Calculated properties

Task: estimate the r2SCAN+rVV10 result for YCu2ScTe4 (P2/m).
Answer: cell volume per atom 26.9 Å³/atom

Q: What does DFT-r2SCAN give for CaSeO4 (I41/a)?
A: The cell volume per atom is 12.4 Å³/atom.

Task: estimate the DFT-r2SCAN result for Ga3Os (P42/mnm) (non-spin-polarized).
Answer: cell volume per atom 17.8 Å³/atom

Task: estimate the DFT-r2SCAN result for TaHf2Si2 (P4/mbm).
Answer: cell volume per atom 17.1 Å³/atom